Simulation summary

Calculations on an isolated sheet of GeS (germanium monosulfide) (biaxial in-plane strain ε = +0.5%) with HSE06@PBE yield an electron affinity of 3.08 eV.
Calculations on ScGe2SbTe5 [P3m1] with DFT (LDA) yield an E_form of -0.41 eV/atom.
Calculations on Bi3Ir [Im-3, cubic] with DFT-r2SCAN yield a bulk modulus K of 85 GPa.
With MACE-MPA-0 (machine-learned potential), we obtain for β-ditantalum nitride a mean atomic volume of 13.6 Å³ per atom.